When the gas-phase dissociation Co(MeCp)(C4H6)⁻ (rearranged) → Co(C4H6)⁻ + MeCp (ligand: butadiene) is calculated with ωB97M-V//ωB97X-D3(BJ) (remark: not checked against measurements; the double hybrid and the other functionals disagree; a ground state's spin is unsure; spin-contaminated), the D(0 K) is 3.47 eV. We ran ωB97M-V//ωB97X-D3(BJ) on the gas-phase dissociation ScCl3(PMe3)⁺ → ScCl3 + PMe3⁺ (remark: not checked against measurements) and found that its D(0 K) is 0.44 eV. When the gas-phase dissociation MgH(NEt2)⁻ → MgH⁻ + NEt2 is calculated with ωB97M-V//ωB97X-D3(BJ) (remark: not checked against measurements; the ion is at best metastable), the D(0 K) is 2.22 eV. We ran ωB97M-V//ωB97X-D3(BJ) on the gas-phase dissociation Hf(iPr)(NMe2)3⁺ → Hf(NMe2)3 + iPr⁺ (remark: not checked against measurements) and found that its D(0 K) is 3.41 eV. When the gas-phase dissociation ZrCl3(hmds)⁻ → ZrCl3 + hmds⁻ (hmds: bis(trimethylsilyl)amido) is calculated with ωB97M-V//ωB97X-D3(BJ) (remark: not checked against measurements), the D(0 K) is 3.40 eV. When the gas-phase dissociation Mg(EtCp)F⁺ → Mg(EtCp) + F⁺ is calculated with ωB97M-V//ωB97X-D3(BJ) (remark: not checked against measurements), the D(0 K) is 15.24 eV. When H atom loss from the rearranged gas-phase NiPr$_2$⁺ ion to give (CH$_3$)$_2$CHNC(CH$_3$)$_2$⁺ (parent molecule: diisopropylaminyl radical) is calculated with ωB97M-V//ωB97X-D3(BJ) (remark: not checked against measurements), the D(0 K) is 4.71 eV. When the gas-phase dissociation LaCl2(NEt2)⁻ → LaCl(NEt2)⁻ (rearranged) + Cl is calculated with ωB97M-V//ωB97X-D3(BJ) (remark: not checked against measurements), the D(0 K) is 5.43 eV. When Sc(OAc)$_3$⁻(g) → Sc(OAc)$_2$⁻(g) + OAc(g) is calculated with ωB97M-V//ωB97X-D3(BJ) (remark: not checked against measurements; the ion is at best metastable), the D(0 K) is 5.48 eV. We ran ωB97M-V//ωB97X-D3(BJ) on NiPr$_2$⁻ loss from SbH$_2$(NiPr$_2$)⁻ to form SbH$_2$ in the gas phase (remark: not checked against measurements; the ion is at best metastable) and found that its D(0 K) is 0.97 eV. We ran ωB97M-V//ωB97X-D3(BJ) on the gas-phase dissociation PCl2(hmds)⁻ → PCl2 + hmds⁻ (hmds: bis(trimethylsilyl)amido) (remark: not checked against measurements) and found that its D(0 K) is 2.21 eV. We ran ωB97M-V//ωB97X-D3(BJ) on the gas-phase dissociation Pt(CO)3(NMe3)⁻ (in loosely held pieces) → Pt(CO)2(NMe3)⁻ (as loosely held pieces) + CO (remark: not checked against measurements) and found that its D(0 K) is 1.17 eV. When NiPr$_2$⁻ loss from VCl$_3$(NiPr$_2$)⁻ to form VCl$_3$ in the gas phase is calculated with ωB97M-V//ωB97X-D3(BJ) (remark: not checked against measurements), the D(0 K) is 4.98 eV. We ran ωB97M-V//ωB97X-D3(BJ) on the gas-phase dissociation BMe2(hfac)⁺ → BMe2⁺ + hfac (hfac: hexafluoroacetylacetonato) (remark: not checked against measurements) and found that its D(0 K) is 2.48 eV. When loss of CF3⁺ from gaseous Mn(CF3)(CO)5⁺ to leave neutral Mn(CO)5 is calculated with ωB97M-V//ωB97X-D3(BJ) (remark: not checked against measurements; far from the other functionals; the double hybrid and the other functionals disagree), the D(0 K) is 3.10 eV. When the gas-phase dissociation V(NtBu)I3⁺ → VI3⁺ + NtBu is calculated with ωB97M-V//ωB97X-D3(BJ) (remark: not checked against measurements; the double hybrid and the other functionals disagree), the D(0 K) is 3.62 eV.